* ScGa2 [Cmmm], (010) surface plane: RPBE (remark: on (010), next to Ga and Sc) barrier to splitting adsorbed N2 in RPBE 1.61 eV, barrier to splitting gaseous N2 in RPBE 1.34 eV, energy of N2's fragments side by side in RPBE -0.34 eV, transition-state energy for splitting N2 in RPBE 1.336 eV